compound  symmetry  system  method  remark  result
clean InP(110)  -  reaction Zn(C2H5)2(g) → ZnC2H5* + C2H5* (dissociative adsorption; ZnC2H5 goes to the P atom and C2H5 to the In atom) at two bonded surface atoms (bare In and bare P), 1.47 nm² cell  transition-state theory on r2SCAN+rVV10  this method missed its lab check on barriers; a lower path may exist  log10 k for the surface reaction of the adsorbed reactant (k in s⁻¹, 400 °C) 10.6; log10 k for the surface reaction of the adsorbed reactant (k in s⁻¹, 550 °C) 11.0; log10 k for the surface reaction of the adsorbed reactant (k in s⁻¹, 700 °C) 11.3
shorted metal/AlN/metal structure ((0001)-oriented wurtzite film, Ru(0001) electrodes)  -  8 cation planes thick, hcp Ru strained to fit the film, abrupt single-domain model, with 1/3 N added for each outermost cation at its top interface, polarized toward the top interface, planes counted from the interface that the polarization points away from  r2SCAN+rVV10  not checked against measurements  polar cation–anion offset (out of plane, cation plane no. 7) 0.59 Å; polar cation–anion offset (out of plane, cation plane no. 8) 0.60 Å
Zn_4 on β-Si<sub>3</sub>N<sub>4</sub>(10-10) (4.5 NH<sub>2</sub> nm⁻² and 4.5 NH nm⁻²)  -  no chemical reaction with the support  r2SCAN+rVV10  this method missed its lab check; may include a change of the surface itself  E(heaped or upright) − E(flat-lying) -0.66 eV
amorphous In-Ga-Zn-O (In:Ga:Zn = 4:1:1)  -  O atom (bonded to 2 In and 1 Ga; 3.44 Å from the defect) at an O vacancy with one H 4.2 Å away (charge -1; as H on metal; the missing O was bonded to 1 In and 2 Ga; the metals nearest to the vacant site are Zn at 1.7 Å, In at 1.8 Å, In at 2.3 Å, In at 2.4 Å and Ga at 3.5 Å)  r2SCAN  not checked against measurements; a learned potential made the glass; metals trap two of the electrons, and in HSE06 such forms are almost never as stable as charge +1; without the cell's charged background, about 0.2 eV higher per unit of positive charge; with the core hole its sign may differ  ΔE<sub>B</sub>(O 1s, initial state) with respect to the pristine-film O average 0.20 eV; defect-induced initial-state shift in the O 1s binding energy of the same atom -0.21 eV
α-AlF<sub>3</sub>(01-12) at the hexacoordinated surface site  -  reaction Al(tfac)* + 2 F* → Al vacancy + AlF2(tfac)(g) (tfac = trifluoroacetylacetonate) at a top Al atom (originally bonded to 6 F), 1.92 nm^2 surface supercell  ωB97M-V//r2SCAN+rVV10  not checked against measurements  desorption energy (E<sub>des</sub>) of the etch product 5.95 eV
the aqueous cleavage of the Si-Cl bond of Si(SiH3)3-Cl (a cluster model of silicon after a halogen's etch) by water (helped by F⁻)  -  3 further explicit waters, etchant at 1 mol/L, direct path with no adduct  ωB97M-V/SMD//B3LYP-D4  this method missed its lab check; the change with temperature is unreliable; another of the molecules may react from a side branch more easily; rough, as its top isn't a saddle  effective activation Gibbs energy at 80 °C (maximum rise above the lowest preceding minimum, reactants included) 46.6 kJ/mol; log10 of the pseudo-first-order Eyring rate constant per bond in s⁻¹ at 80 °C and 1 mol/L etchant 6.0
the gas-phase oxygen transfer RhH(PF3)3 + N2O → RhH(O)(PF3)3 + N2  -  -  transition-state theory with Eckart tunneling on PW6B95-D3(BJ)//ωB97X-D3(BJ)  the same calculation in ωB97M-V missed its lab check on rates; needs a change of spin, so may be far slower; a far lower saddle may exist  log10 of the high-pressure rate constant k<sub>∞</sub> (cm³ molecule⁻¹ s⁻¹) on the singlet potential energy surface at T = 100 °C -38.0; log10 of the high-pressure rate constant k<sub>∞</sub> (cm³ molecule⁻¹ s⁻¹) on the singlet potential energy surface at T = 200 °C -32.8; log10 of the high-pressure rate constant k<sub>∞</sub> (cm³ molecule⁻¹ s⁻¹) on the singlet potential energy surface at T = 300 °C -29.3; log10 of the high-pressure rate constant k<sub>∞</sub> (cm³ molecule⁻¹ s⁻¹) on the singlet potential energy surface at T = 400 °C -26.8
Si0.5Ge0.5(100)-(2×1), with one H on each dimer atom  -  etch step (*Ge)(*Si)(*SiH)GeH + HF(g) → (*Si)(*SiH)GeHF + *GeH (HF breaking the Ge-Ge back bond), at the Ge that starts bonded to H at 1.54, Si at 2.40, Si at 2.46 and Ge at 2.44 Å, whose 2.44 Å bond breaks, 1.22 nm² cell  HSE06-D3(BJ)//r2SCAN+rVV10  its k-points omit Γ, so the gap may be too wide; one random arrangement of the alloy  calculated band gap of the thin slab before the reaction step, including surface states 2.07 eV; slab HOMO energy vs. vacuum before the reaction step -5.26 eV; energy of the lowest unoccupied state of the initial slab, referenced to vacuum -3.19 eV; calculated thin-slab band gap including surface states at the transition state 1.79 eV; calculated E<sub>g</sub> of the thin slab with adsorbed products, surface states included 2.17 eV
a 3-atom Co cluster on bare IrO2(110)  -  lowest form found, unreacted with the surface  r2SCAN+rVV10  this method missed its lab check; may include a change of the surface itself; rests on an intact structure that is metastable against reacting with the surface; the thin slab distorts  per-atom dissociation energy of the supported cluster into isolated adatoms 0.38 eV; ΔE for detaching one adatom to infinite separation on the surface 0.54 eV; average binding energy per atom of the supported cluster, free-atom reference (positive = bound) 4.41 eV
gaseous TaOCl3  -  name: trichlorooxotantalum  G0W0@ωB97X-D3(BJ)//ωB97X-D3(BJ)  not checked against measurements  BE of occupied level 1 (levels counted from the highest, degeneracies grouped) 12.2 eV; BE of occupied level 2 (levels counted from the highest, degeneracies grouped) 12.4 eV; BE of occupied level 3 (levels counted from the highest, degeneracies grouped) 12.6 eV; BE of occupied level 4 (levels counted from the highest, degeneracies grouped) 13.1 eV; BE of occupied level 5 (levels counted from the highest, degeneracies grouped) 13.9 eV; BE of occupied level 6 (levels counted from the highest, degeneracies grouped) 13.9 eV
low quartz (silicon dioxide)  -  (H<sub>i</sub>–Sn<sub>Si</sub>) defect complex, total spin moment of 1 μB in the 0 charge state and 0 μB in the -1 charge state  r2SCAN + one-dimensional multiphonon theory with HSE06 coupling  it has rearranged away from the named sites; the carrier changes its orbital on the way; depends on where the coupling is taken; such values missed their lab check badly, and real capture can be far faster  direct non-radiative multiphonon capture cross-section for electrons at 300 K, defect initially in charge state 0 9.2e-20 cm²
isolated Mn adatom at the A-type step (square microfacet) of Ag(111)  -  -  RPBE  the same calculation in r2SCAN+rVV10 missed its lab check on metal adatoms; the adatom is metastable, as it's lower once it enters or rearranges the surface  step-foot adsorption energy, E<sub>ads</sub> = E(slab+atom) − E(slab) − E(atom) -2.042 eV
alpha-aluminum oxide  -  Ag<sub>Al</sub> defect, charge 0, spin 1, about C3 symmetry, nucleus: O with 3 Al at 1.84 to 1.99 Å and 1 Ag at 2.13 Å, 2.13 Å from the atom with the most spin, mean of 3 alike  r2SCAN on HSE06 geometries  -  ¹⁷O quadrupole coupling constant 2.60 MHz; net unpaired spin inside the atomic Voronoi polyhedron 0.181 electrons
NH/TiN(111) (1 ML, bulk-continuation N sites)  -  C atom (bonded to 3 H and C; one of 2 alike) of intact adsorbed AlMe2(OiPr), areal coverage of 1.08 per square nanometer  r2SCAN on r2SCAN+rVV10 geometries  an idealized termination  Bader atomic charge q(C) in the electronic ground state 0.02 e
vapor-phase conversion of RhH(CO)<sub>3</sub> into RhHCl<sub>2</sub>(CO)<sub>3</sub> via Cl<sub>2</sub> oxidative addition  -  -  CCSD(T)//ωB97X-D3(BJ)  the same calculation in ωB97M-V missed its lab check on activation energies; spin-contaminated; its basis overbinds saddles with such heavy atoms, so the barrier is probably too low  H(TS) − H(separated reactants) at 298 K on the singlet (S = 0) surface 78.9 kJ/mol
galena (lead(II) sulfide)  -  Sb<sub>S</sub> defect  r2SCAN+rVV10  -  d<sub>NN</sub>(Sb–Pb) at q = -1 2.99 Å; displacement of Sb from the lattice site in charge state -1 0.02 Å
bare (110) surface of RuAl  -  ordered monolayer of the thiol C8H18S (R-SH → RS* + ½ H2, R = octyl), coverage 5.32 molecules nm⁻², 2 per surface cell  rev-vdW-DF2  r2SCAN+rVV10's magnetism here may be an artefact  number of gauche defects in the tails 0 per cell; mean molecule–substrate bond count 2 per molecule; average S(molecule)–Ru(surface) bond distance 2.35 Å
vacant Al site near the interface of SiO<sub>2</sub> on both polar faces of Al<sub>0.25</sub>Ga<sub>0.75</sub>N  -  3.1 Å deep in Al<sub>0.25</sub>Ga<sub>0.75</sub>N, measured from interface 1 (metal-polar (0001) face of Al<sub>0.25</sub>Ga<sub>0.75</sub>N against SiO<sub>2</sub>), 4 N neighbours  TASK  one site in one model; a metastable level in HSE06; the defect moves or rebonds away from this site; a broken-symmetry spin state; the same calculation in HSE06 missed its lab check  ε(+2/+1) − E<sub>VBM</sub>, Al<sub>0.25</sub>Ga<sub>0.75</sub>N 0.10 eV
amorphous InGaZnO4 with 6.9 OH per nm²  -  band of the O-H stretch of weakly hydrogen-bonded OH bonded to Ga (one mode per cell) at the reacting site before the step O-H* + SiMe3(NMe2) → O-SiMe3* + HNMe2, 1.2 nm² cell  r2SCAN+rVV10  such values missed their lab check in r2SCAN+rVV10; one small patch, and a learned potential made the glass  harmonic normal-mode frequency 3688 cm^-1; harmonic freq. (deuterated, H → D) 2685 cm^-1
β-gallium(III) oxide  -  Rh<sub>Ga</sub> defect, at the Ga site with 6 O neighbors (average distance 2.00 Å), spin moment 1 μB in the +1 charge state and 0 μB in the 0 charge state  DD-r2SCAN  the host also self-traps holes; such values missed their lab check  vertical emission energy for radiative hole capture at charge state 0 1.29 eV; E<sub>abs</sub> for hole photoemission to the valence band from q = +1 (vertical) 2.89 eV
gaseous ZrCl3Br  -  name: bromotrichlorozirconium  binary-encounter-Bethe (BEB) theory on G0W0 levels//ωB97X-D3(BJ)  not checked against measurements  total electron-impact ionization cross section Q<sub>ion</sub>(100 eV) 17.3 Å²; total electron-impact ionization cross section Q<sub>ion</sub>(200 eV) 13.3 Å²; total electron-impact ionization cross section Q<sub>ion</sub>(500 eV) 7.58 Å²; total electron-impact ionization cross section Q<sub>ion</sub>(1000 eV) 4.54 Å²
gold  No. 225  Fe solute substituting for Au at the 60° dislocation with Burgers vector 1/2⟨110⟩, dislocation with b = 1/2⟨110⟩ lying along ⟨110⟩ in the (111) slip plane, defect–image distance 8.7 Å along the line  r2SCAN on PBEsol geometries  this method missed its lab check in other metals  defect–dislocation binding energy, positive for attraction 0.06 eV
tungsten mononitride  No. 221  Sn<sub>i</sub> diffusion  r2SCAN  not checked against measurements; a lower path may be missing  migration barrier in all three dimensions 5.52 eV; solution energy at the highest saddle point, relative to bulk Sn 10.32 eV
amorphous In-Ga-Zn-O (In:Ga:Zn = 2:1:3)  -  O atom (bonded to 1 In, 1 Ga and 2 Zn; 3.21 Å from the defect) at an O vacancy (charge 0; the missing O was bonded to 2 In, 1 Ga and 1 Zn; nearest metals In at 2.3 Å, In at 2.4 Å, Zn at 2.5 Å, Ga at 3.0 Å and Zn at 3.2 Å)  r2SCAN  such values missed their lab check; a learned potential made the glass  ¹⁷O NMR quadrupolar coupling parameter C_Q -3.36 MHz; electric field gradient asymmetry parameter 0.34
O vacancy with 2 neighboring O replaced by 2 N, near the a-Al<sub>2</sub>O<sub>3</sub>/a-InGaZnO<sub>4</sub> interface  -  6.4 Å deep in a-InGaZnO<sub>4</sub>, measured from interface 1  TASK  one site in one model; one charge is only metastable; the glass itself may hold the carrier; a nearby site is lower; a lower state of another sort isn't counted; includes a wider rearrangement of the stack; an unsure charge correction; the same calculation in HSE06 missed its lab check  E<sub>t</sub> − E<sub>v</sub> (+6/+5), a-InGaZnO<sub>4</sub> -0.07 eV
HI(a) → H(a) + I(a) step on a tetragonal WSi<sub>2</sub>(112) slab with Si termination and a pre-existing O adlayer of 14.5 atoms per nm²  -  cell cross-section 1.24 nm^2  harmonic transition-state theory on optB88-vdW//rev-vdW-DF2  the same calculation in rev-vdW-DF2 missed its lab check on clean surfaces' barriers; the layer has a lower arrangement that the search missed; the barrier may be too high, as the path starts above the reactants' lowest state; the surface itself rearranges; the layer rearranges into a higher form than its reference, and a lower one may exist; may include a further rebuilding of the surface  log₁₀ of the reaction probability per gas-surface collision at 300 °C, without blocking by the layer -17.2
Al-substituted ZrO<sub>2</sub> in the tetragonal P42/nmc structure (12.5% of cation sites, filled layer by layer in adjacent planes normal to the polar phase's c axis) with charge-balancing vacancies on 3.12% of the O sublattice  -  Zr<sub>28</sub>Al<sub>4</sub>O<sub>62</sub> supercell, zero stress  r2SCAN  the same calculation in r2SCAN+rVV10 missed its lab check; the tetragonal cell is distorted, and is tetragonal only on average; the cell is held, and may deform if free; functionals disagree widely  orientationally averaged static dielectric constant, clamped cell 33.2; minimum principal value of the static relative permittivity tensor at fixed strain 18.4; ε<sub>2</sub>^S (static, ε<sub>1</sub>^S ≤ ε<sub>2</sub>^S ≤ ε<sub>3</sub>^S, principal values) 32.9; ε<sub>max</sub>^S (static, largest principal value) 48.4
amorphous In-Zn oxide (In:Zn = 1:1)  -  O atom (bonded to 1 In and 3 Zn; 2.46 Å from the defect) at an O vacancy holding two H (charge 0; as two H on metals; the missing O was bonded to 3 In and 1 Zn; nearest metals Zn at 1.9 Å, In at 2.1 Å, In at 2.2 Å, In at 2.8 Å and In at 3.0 Å)  r2SCAN  not checked against measurements; a learned potential made the glass; with the core hole its sign may differ  ΔE<sub>B</sub>(O 1s, initial state) with respect to the pristine-film O average 0.64 eV; defect-induced initial-state shift in the O 1s binding energy of the same atom -0.11 eV
CH3C(CH)NH2 adsorbed on Al/Cu-terminated θ-CuAl2(101)  -  -  optB88-vdW//rev-vdW-DF2  the same calculation in rev-vdW-DF2 missed its lab check  energy of formation from CH<sub>4</sub>(g), NH<sub>3</sub>(g) and H<sub>2</sub>(g) 2.43 eV
m-hafnia  -  (Ti<sub>Hf</sub>–Mg<sub>Hf</sub>) defect complex, spin-polarized, total moment 0 μB at charge state 0 and 1 μB at charge state -1, not the lowest-energy structure but a metastable one at charge state -1  HSE06  one charge is never the lowest (negative U); the host also self-traps holes; such values missed their lab check  full width at half maximum of the emission band at 0 K for hole capture at charge -1 0.58 eV
zinc(II) selenide  -  Pt<sub>Zn</sub> defect  DD-RSH-CAM  -  zero-phonon line for hole capture in charge state -1 1.95 eV; Franck–Condon shift for hole capture at charge -1 0.28 eV; average phonon energy ⟨ħω⟩ for hole trapping at a defect of charge -1 20 meV; lower-bound Huang-Rhys factor for capture of a hole by the defect with charge -1 13.9; classical energy barrier for hole capture by multiphonon emission at charge -1 2.49 eV; luminescence band maximum for radiative capture of a hole by the defect with charge -1 1.67 eV
tungsten disulphide  -  W PKA, polytype 2H, knock-on atom with 6 bonds to S, 150-atom box at 0 K, r2SCAN+rVV10 cell parameters, knock-on direction roughly 3° from [-1010] and 38° away from heading toward a bonded neighbor, S atom 1.9 Å ahead lying 1.5 Å off the launch axis, initial kinetic energy 32.6 eV, one simulation  r2SCAN molecular dynamics  may be off, as a trajectory didn't conserve energy well  excess potential energy over the defect-free crystal at t = 97.92 fs 25.83 eV; excess potential energy over the defect-free crystal at t = 139.74 fs 23.60 eV; excess potential energy over the defect-free crystal at t = 208.82 fs 23.91 eV; excess potential energy over the defect-free crystal at t = 312.97 fs 21.25 eV; excess potential energy over the defect-free crystal at t = 472.44 fs 19.68 eV; excess potential energy over the defect-free crystal at t = 706.75 fs 19.10 eV